First-principles data

| Formula | Space group | System | Theory | Remark | Result |
|---|---|---|---|---|---|
| TaMoSe4 | P-6m2 | Fe substituting for Ta, 1 in 4 | rev-vdW-DF2 | doubtful | near-Fermi-level density of states (DOS, window half-width ≈ 0.4 eV) 0.190 states/eV per atom |
| Hf3C2N | I4/mmm | W replacing Hf (W_Hf) (next to 2 C and 4 N), 1 in 15 | DFT (LDA) | - | near-Fermi-level density of states (DOS, window half-width ≈ 0.4 eV) 0.205 states/eV per atom |
| Y3Ni2PdAl3 intermetallic | P-6 | - | revPBE | - | near-Fermi-level density of states (DOS, window half-width ≈ 0.4 eV) 0.710 states/eV per atom |
| ordered In0.5Ga0.5Bi | P-4m2 | - | DFT (LDA) | - | near-Fermi-level density of states (DOS, window half-width ≈ 0.4 eV) 0.341 states/eV per atom |
| tin arsenide Sn4As3 | R-3m | In replacing Sn (In_Sn) (3-fold site), 1 in 16 | DFT-r2SCAN | doubtful: the average over energy may be far from the value at the Fermi level itself, and can even change the other way | near-Fermi-level density of states (DOS, window half-width ≈ 0.4 eV) 0.333 states/eV per atom |
| Hf4TiC2N3 | Cm | - | optB88-vdW | - | near-Fermi-level density of states (DOS, window half-width ≈ 0.4 eV) 0.257 states/eV per atom |
| ordered In0.5Ga0.5Se | P4/mmm | neutral In vacancy defect (v_In), 32-atom cell | DFT-PBEsol | - | near-Fermi-level density of states (DOS, window half-width ≈ 0.4 eV) 0.364 states/eV per atom |
| ordered Ta0.5Nb0.5N | Cm | neutral Nb vacancy defect (v_Nb) (site 1 of 2), 24-atom cell | DFT-r2SCAN | - | near-Fermi-level density of states (DOS, window half-width ≈ 0.4 eV) 0.188 states/eV per atom |
| orthorhombic dicobalt phosphide | - | - | DFT-PBE | doubtful | near-Fermi-level density of states (DOS, window half-width ≈ 0.4 eV) 0.922 states/eV per atom |
| ordered NbAs0.25P0.75 | C2 | O replacing P (O_P) (site 2 of 2), 16.7% O | rSCAN | - | near-Fermi-level density of states (DOS, window half-width ≈ 0.4 eV) 0.332 states/eV per atom |
| Fe7Co4Ni3 intermetallic | P4/mmm | - | PBE+rVV10L | - | near-Fermi-level density of states (DOS, window half-width ≈ 0.4 eV) 0.958 states/eV per atom; spin polarization ratio near the Fermi energy -63.51 %; largest atomic spin magnetic moment 2.769 Bohr magnetons |
| face-centered cubic aluminum | - | - | PBE+D3 | - | near-Fermi-level density of states (DOS, window half-width ≈ 0.4 eV) 0.406 states/eV per atom |
| tin triphosphide (SnP3) | R-3m | neutral P vacancy defect (v_P), 32-atom cell | DFT-PBEsol | doubtful: the average over energy may be far from the value at the Fermi level itself, and can even change the other way | near-Fermi-level density of states (DOS, window half-width ≈ 0.4 eV) 0.243 states/eV per atom |
| tantalum tungsten molybdenum phosphide TaWMoP3 | P3m1 | neutral H in an interstitial position (H_i), 24-atom cell | WC | - | near-Fermi-level density of states (DOS, window half-width ≈ 0.4 eV) 0.399 states/eV per atom |
| PdPtSTe | Pmm2 | neutral Pd-on-Pt antisite, 32-atom cell | DFT-PBE | doubtful | near-Fermi-level density of states (DOS, window half-width ≈ 0.4 eV) 0.230 states/eV per atom |
| manganese cadmium silicide Mn2CdSi | P4/mmm | In replacing Si (In_Si), 25% In | DFT-PBEsol | - | near-Fermi-level density of states (DOS, window half-width ≈ 0.4 eV) 0.670 states/eV per atom; spin polarization ratio near the Fermi energy -39.18 %; M_tot per cell 18.7 Bohr magnetons; largest atomic spin magnetic moment 2.353 Bohr magnetons |
| Pt6GeSi5 | Pm | - | DFT-PBE | - | near-Fermi-level density of states (DOS, window half-width ≈ 0.4 eV) 0.194 states/eV per atom |
| ordered Sn0.5Si1.5GeC | R3m | P replacing C (P_C) (next to 4 Si), 25% P | DFT-PBE | - | near-Fermi-level density of states (DOS, window half-width ≈ 0.4 eV) 0.168 states/eV per atom |
| ordered HfSi0.5Ge0.5 | Pmmm | - | LDA (VWN) | - | near-Fermi-level density of states (DOS, window half-width ≈ 0.4 eV) 0.472 states/eV per atom |
| Ga5PN2As2 | Cm | - | DFT-PBE | - | near-Fermi-level density of states (DOS, window half-width ≈ 0.4 eV) 0.091 states/eV per atom; energy relative to the composition-weighted average of Ga5P3As2 and Ga5N3As2 in their R3m forms 76.10 meV per atom |
| Si2CGe | P3m1 | neutral Si vacancy defect (v_Si) (4-fold site), 36-atom cell | DFT-PBE | - | near-Fermi-level density of states (DOS, window half-width ≈ 0.4 eV) 0.159 states/eV per atom |
| ordered Hf0.5Zr0.5SeTe | Pm | - | PBE+D3(BJ) | - | near-Fermi-level density of states (DOS, window half-width ≈ 0.4 eV) 0.248 states/eV per atom |
| ruthenium silicide Ru5Si3 | Pbam | neutral Si vacancy defect (v_Si) (13-fold site), 32-atom cell | DFT-PBE | - | near-Fermi-level density of states (DOS, window half-width ≈ 0.4 eV) 0.820 states/eV per atom |
| Li2CuO2 | C2/m | Fe substituting for Cu, 1 in 5 | DFT (LDA) | doubtful | near-Fermi-level density of states (DOS, window half-width ≈ 0.4 eV) 0.454 states/eV per atom; spin polarization ratio near the Fermi energy -17.48 % |
| NbSi4C5 | Cm | B substituting for C (next to 4 Si), 1 in 25 | DFT-PBEsol | - | near-Fermi-level density of states (DOS, window half-width ≈ 0.4 eV) 0.205 states/eV per atom |
| Pt3Pd2 intermetallic | C2/m | Li replacing Pd (Li_Pd), 1 in 12 | r2SCAN+rVV10 | - | near-Fermi-level density of states (DOS, window half-width ≈ 0.4 eV) 1.318 states/eV per atom |
| In3Sn intermetallic | I4/mmm | - | DFT-r2SCAN | doubtful | near-Fermi-level density of states (DOS, window half-width ≈ 0.4 eV) 0.441 states/eV per atom |
| rock salt yttrium monophosphide | Fm-3m | Zr replacing Y (Zr_Y), 12.5% Zr | DFT-r2SCAN | - | near-Fermi-level density of states (DOS, window half-width ≈ 0.4 eV) 0.140 states/eV per atom |
| Au2CuSn3 intermetallic | P-3m1 | As replacing Sn (As_Sn) (site 1 of 3), 1 in 18 | DFT-PBEsol | - | near-Fermi-level density of states (DOS, window half-width ≈ 0.4 eV) 0.342 states/eV per atom |
| tungsten molybdenum rhenium sulfide WMo2ReS8 | Pmm2 | - | PBE+D3(BJ) | - | near-Fermi-level density of states (DOS, window half-width ≈ 0.4 eV) 0.237 states/eV per atom |
| tantalum tungsten carbide Ta4WC5 | R-3m | B replacing C (B_C) (site 2 of 3), 1 in 20 | DFT-r2SCAN | - | near-Fermi-level density of states (DOS, window half-width ≈ 0.4 eV) 0.330 states/eV per atom |
| titanium monophosphide (TiP) | P63/mmc | neutral P vacancy defect (v_P) (site 2 of 2), 32-atom cell | DFT-PBE | - | near-Fermi-level density of states (DOS, window half-width ≈ 0.4 eV) 0.542 states/eV per atom |